Calculated properties

We ran r2SCAN on an O atom (bonded to 3 In; 3.48 Å from the defect) at an O vacancy (charge +2; the missing O was bonded to 3 In and 1 Ga; nearest metals In at 2.0 Å, In at 2.2 Å, Ga at 2.8 Å, In at 2.8 Å and In at 3.5 Å) in non-crystalline InGaZnO₄ formed by cooling at 270 kelvin per picosecond (remark: such values missed their lab check; a learned potential made the glass; the structure isn't a minimum in HSE06; includes a lasting rearrangement of the glass) and found that its quadrupole coupling C_Q of ¹⁷O is 3.91 MHz and its field-gradient asymmetry η is 0.52.